crystal  symmetry  method  CIELAB lightness  redness (a*)  color parameter b*  CIE 1976 a,b chroma
Ba2Cu15Zn2  R-3m  r2SCAN  84  4  6  7
CaAu7Zn5 intermetallic  Imm2  r2SCAN  90  0.00  3  3
BaMo2(PO4)3  R-3c  r2SCAN+U  34  -6  2  6
ScRuIrSn intermetallic  F-43m  r2SCAN  75  6  6  8
La4SnAs2Se  P2/m  r2SCAN+rVV10  63  -1  0.00  1
Cu3Te2S2  C2/m  r2SCAN  74  -1  3  4
yttrium nickel boride Y2Ni5B4  C2/m  r2SCAN  74  5  3  6
NiAu4Zn3 intermetallic  P4/mmm  r2SCAN  87  0.00  6  6